Crystal; Space group; System; Method; Remark; Energy barrier for interstitial hydrogen migration in three dimensions with the HSE06 hybrid functional [eV]
Sc3GaO6; Ia-3; ion: H, by: interstitial, directions: 3; HSE06 (on a learned potential's structures, which DFT didn't relax again where its forces were small, with any size correction from that potential's own relaxations, and in HSE06's lattice); -; 0.804
ilmenite-type MnSnO3; -; -; HSE06 (on a learned potential's structures, which DFT didn't relax again where its forces were small, with any size correction from that potential's own relaxations, and in HSE06's lattice); -; 0.673
La2Sn2O7; Fd-3m; ion: H, by: interstitial, directions: 3; a search for hops corrected in HSE06 (with a learned potential, which alone relaxed some or all structures); -; 0.729
Ba3SiO5; #140; ion: H, by: interstitial, directions: 3; a search for hops corrected in HSE06 (with a learned potential, which alone relaxed some or all structures); -; 1.081
lanthanum gallium oxide La3Ga5O12; #230; -; a search for hops corrected in HSE06 (with a learned potential, which alone relaxed some or all structures); -; 0.349
Li2Ge2O5; Ccc2; -; HSE06 (on a learned potential's structures, which DFT didn't relax again where its forces were small, with any size correction from that potential's own relaxations, and in HSE06's lattice); here with no correction for the supercell's size; 1.065
HfMoO4; C2/m; -; a search for hops corrected in HSE06 (with a learned potential, which alone relaxed some or all structures); -; 1.18
scheelite-type LuVO4; I41/a; -; HSE06 (on a learned potential's structures, which DFT didn't relax again where its forces were small, with any size correction from that potential's own relaxations, and in HSE06's lattice); -; 0.622
heterosite FePO4; -; ion: H, by: interstitial, directions: 3; a search for hops corrected in HSE06 (with a learned potential, which alone relaxed some or all structures); -; 0.99